Calculated properties

r²SCAN with a full core hole predicts that an O atom (neighbours Ga at 2.11 Å (which has 5 O), In at 2.16 Å (5 O), In at 2.18 Å (5 O), In at 2.20 Å (6 O); 3.09 Å from the defect) at an O vacancy (charge +2; the missing O was bonded to 1 Ga and 2 Zn; nearest metals Zn at 2.1 Å, Ga at 2.1 Å, Zn at 2.9 Å, In at 2.9 Å and Ga at 3.1 Å) in amorphous InGaZnO4 (cooled at 3 K/ps) (1 eV broadening, energy scale calibrated to ZnO's measured peak) (remark: such values missed their lab check; a learned potential made the glass; includes a lasting rearrangement of the glass) has an O K-edge absorption onset at a cross section of 0.25 Mb of 531.61 eV, an absorption-weighted mean photon energy ⟨E⟩ at the O K edge from 528 to 548 eV of 538.47 eV, a location of the 1st of 3 maxima in the O K-edge absorption cross-section of 533.3 eV, a photon energy of O K-edge absorption peak 2 of 3 of 539.4 eV and an O K-edge XAS peak energy E_peak (3rd of 3) of 547.1 eV. r²SCAN with a full core hole predicts that an O atom (neighbours Ga at 1.88 Å (which has 4 O), Ga at 1.88 Å (4 O), Ga at 2.03 Å (5 O); 3.34 Å from the defect) at an O vacancy (charge 0; the missing O was bonded to 2 Ga and 2 Zn; nearest metals Zn at 2.1 Å, Ga at 2.2 Å, Ga at 2.2 Å, Zn at 2.3 Å and Ga at 3.5 Å) in amorphous gallium zinc oxide with an atomic Ga:Zn ratio of 2:1 (broadened by 1 eV, energy scale aligned to the experimental peak of ZnO) (remark: such values missed their lab check; a learned potential made the glass) has an O K-edge absorption onset at a cross section of 0.25 Mb of 532.39 eV, an absorption-weighted mean photon energy ⟨E⟩ at the O K edge from 528 to 548 eV of 538.68 eV, a location of the 1st of 2 maxima in the O K-edge absorption cross-section of 534.1 eV and a photon energy of O K-edge absorption peak 2 of 2 of 539.9 eV. LAK with a full core hole on r²SCAN geometries predicts that an O atom (neighbours Ga at 1.83 Å (which has 4 O), In at 2.07 Å (4 O), In at 2.13 Å (6 O)) in amorphous indium gallium oxide with an atomic In:Ga ratio of 1:2 (defect-free, melt-quenched sample 1, broadened by 1 eV, energy scale aligned to the experimental peak of ZnO) (remark: such values missed their lab check; a learned potential made the glass) has an O K-edge absorption onset at a cross section of 0.25 Mb of 532.17 eV, an absorption-weighted mean photon energy ⟨E⟩ at the O K edge from 528 to 548 eV of 538.25 eV, a location of the 1st of 2 maxima in the O K-edge absorption cross-section of 533.7 eV and a photon energy of O K-edge absorption peak 2 of 2 of 536.6 eV. r²SCAN with half a core hole gives an O atom (neighbours In at 2.18 Å (which has 6 O), In at 2.18 Å (5 O), In at 2.19 Å (6 O), In at 2.30 Å (6 O)) in amorphous indium zinc oxide with an atomic In:Zn ratio of 2:1 (defect-free, melt-quenched sample 1, broadened by 1 eV, energy scale aligned to the experimental peak of ZnO) (remark: such values missed their lab check; a learned potential made the glass) an O K-edge absorption onset at a cross section of 0.25 Mb of 531.68 eV, an absorption-weighted mean photon energy ⟨E⟩ at the O K edge from 528 to 548 eV of 538.03 eV, a location of the 1st of 3 maxima in the O K-edge absorption cross-section of 534.0 eV, a photon energy of O K-edge absorption peak 2 of 3 of 538.2 eV and an O K-edge XAS peak energy E_peak (3rd of 3) of 547.0 eV. r²SCAN with a full core hole gives an O atom (neighbours Ga at 1.84 Å (which has 5 O), Ga at 1.85 Å (4 O), In at 2.07 Å (6 O)) in a-InGaZnO (In:Ga:Zn = 2:3:1) (defect-free, melt-quenched sample 6, broadened by 1 eV, energy scale aligned to the experimental peak of ZnO) (remark: such values missed their lab check; a learned potential made the glass) an O K-edge absorption onset at a cross section of 0.25 Mb of 532.46 eV, an absorption-weighted mean photon energy ⟨E⟩ at the O K edge from 528 to 548 eV of 538.76 eV, a location of the 1st of 4 maxima in the O K-edge absorption cross-section of 534.5 eV, a photon energy of O K-edge absorption peak 2 of 4 of 536.0 eV, an O K-edge XAS peak energy E_peak (3rd of 4) of 538.3 eV and an O K-edge XAS peak position (4th of 4 peaks) of 540.7 eV. r²SCAN with half a core hole gives an O atom (of a hydroxyl; neighbours Ga at 2.10 Å (which has 6 O), In at 2.13 Å (6 O), In at 2.33 Å (5 O); H at 0.980 Å; 0.98 Å from the defect) at interstitial H (charge +1; as a hydroxyl; nearest metals Ga at 2.3 Å, In at 2.4 Å, Ga at 2.5 Å, In at 2.7 Å and Ga at 2.8 Å) in amorphous In-Ga oxide (In:Ga = 1:5) (1 eV broadening, energy scale calibrated to ZnO's measured peak) (remark: such values missed their lab check; a learned potential made the glass) an O K-edge absorption onset at a cross section of 0.25 Mb of 533.45 eV, an absorption-weighted mean photon energy ⟨E⟩ at the O K edge from 528 to 548 eV of 540.27 eV, a location of the 1st of 2 maxima in the O K-edge absorption cross-section of 534.7 eV and a photon energy of O K-edge absorption peak 2 of 2 of 540.2 eV.